DFT results

r2SCAN meta-GGA predicts that WCo2Ir (space group Ama2) has a ⟨V_Bader⟩(W) of 13.1 Å³, a ⟨V_Bader⟩(Co) of 10.7 Å³ and a ⟨V_Bader⟩(Ir) of 16.2 Å³.
r2SCAN meta-GGA gives TiCrMnAl (space group F-43m) a ⟨V_Bader⟩(Ti) of 10.6 Å³, a ⟨V_Bader⟩(Cr) of 15.7 Å³, a ⟨V_Bader⟩(Mn) of 17.5 Å³ and a ⟨V_Bader⟩(Al) of 11.5 Å³.